Formula, Space group, Case, Method, Remark, Result
MgCu2SnSe4, I-4, "Pb substituting for Sn, 1 in 4", r²SCANh, -, theoretical ε(lowest unoccupied) − ε(highest occupied) 0.565 eV
Ge7Si2Sn7, P3m1, -, HSE12s, -, theoretical ε(lowest unoccupied) − ε(highest occupied) 0.000 eV
In7NiSe8, P3m1, close pair, rVV10, "doubtful: the moment doesn't fit the electron count, so bands are partly filled on this k-mesh", theoretical ε(lowest unoccupied) − ε(highest occupied) 0.000 eV
SnSiGe2, Pmm2, "Pb substituting for Sn (site 3 of 3), 12.5% Pb", DFT (r2SCAN), -, theoretical ε(lowest unoccupied) − ε(highest occupied) 0.000 eV
In3As2Sb, P63mc, "neutral Sb vacancy, 36-atom cell", hybrid DFT (HSE06), "doubtful: the moment doesn't fit the electron count, so bands are partly filled on this k-mesh", theoretical ε(lowest unoccupied) − ε(highest occupied) 0.000 eV; total magnetization of the cell 0.500 Bohr magnetons; largest local spin magnetic moment μ_spin 0.058 Bohr magnetons
FeNa4O3, Cc, "neutral point defect H_i, 48-atom cell", DD-RSH-CAM, -, theoretical ε(lowest unoccupied) − ε(highest occupied) 1.180 eV; total magnetization of the cell 23 Bohr magnetons; largest local spin magnetic moment μ_spin 3.810 Bohr magnetons
GeHfO8Sn2, Cm, "neutral point defect Hf_i, 36-atom cell", TASK, -, theoretical ε(lowest unoccupied) − ε(highest occupied) 2.050 eV
rock-salt indium mononitride, Fm-3m, "point defect Co_In, 1 in 16", AM05, -, theoretical ε(lowest unoccupied) − ε(highest occupied) 0.000 eV